Cd2HfZrO6 [P4/mmm, #123] | GGA-PBEsol | formation energy: -2.25 eV/atom
Fe3RhN [Pm-3m, #221] | DFT-LDA | formation energy: -0.20 eV/atom
TlNiHfF7 [Cmcm, #63] | PBE+U | formation energy: -3.21 eV/atom
AgCu2AuSn2 [I4mm, #107] | DFT-LDA | formation energy: -0.06 eV/atom
La2ScAlO6 [P4/mmm, #123] | GGA-PBE | formation energy: -3.28 eV/atom
LiAlIr4O8 [F-43m, #216] | GGA-PBE | formation energy: -0.90 eV/atom
ZrSi6C7 [I-4m2, #119] | GGA-PBE | formation energy: -0.15 eV/atom
BaSrZr2O6 [P4/mmm, #123] | GGA-PBE | formation energy: -3.28 eV/atom